When Hg2FeWO6 (C2/m) is calculated with r2SCAN+U, the mean atomic volume is 17.5 Å³/atom.